Calculated properties

When zinc-blende GeSi (space group F-43m, no. 216) is calculated with Tersoff (force field), the energy relative to the ordered Pmma structure is 1.650 meV atom⁻¹.

We ran PBE+D3(BJ) on O2PbSn (space group P4mm, no. 99) and found that its energy relative to the ordered Pmma structure is -3.320 meV atom⁻¹.

When O5SbTa (space group Pmmm, no. 47) is calculated with LDA (remark: doubtful: it includes the strain energy of another functional's geometry), the energy relative to the ordered Pmma structure is 17.12 meV atom⁻¹.